Calculated properties

## 4H-zinc monosulfide, Zn-site Nb (site 2 of 2), 1 of 16 replaced
r2SCAN+D3(BJ)-ATM results
total magnetic moment per cell: 2.963 μB
largest atomic spin magnetic moment: 1.649 μB

## (100)-oriented BaIrCu surface in #12, t_film = 5.3 Å
MS1 results
remark: doubtful: it includes the strain energy of another functional's geometry
surface energy γ: 0.55 J m-2

## Pb₆SSe₂Te₃ in #1, Te-site Bi (site 2 of 3), 1 of 6 replaced
HSE06 results
calculated largest energy gap near the Fermi level: 0.409 eV
calculated energy separation between the highest filled and lowest empty states: 0.000 eV

## ScHfTe4 in P2/m, Ti substituting for Hf, 1 in 4
optB88-vdW results
density of states within about 0.4 eV of the Fermi energy: 0.400 states/eV per atom

## (112̄0)-oriented LiNbO3-type LiUO₃ surface, t_film = 8.1 Å
HSE06 results
net magnetic moment μ: 0.20 μ_B/atom

## ordered BaZr₀.₅Ti₀.₅O₃ in #99, neutral vacant Ba site, supercell size: 30 atoms
EV93 results
total magnetic moment per cell: 1.901 μB
largest atomic spin magnetic moment: 0.163 μB

## Pt2Te3 in R-3m, Pd substituting for Pt (next to 6 Te), 1 in 16
PBEsol results
density of states within about 0.4 eV of the Fermi energy: 0.334 states/eV per atom

## InGa2AlP4 in I-4, neutral In-on-Ga antisite (site 1 of 2), 40-atom cell, from the pure elements
GAM results
remark: doubtful: it includes the strain energy of another functional's geometry
ΔEf: 0.85 eV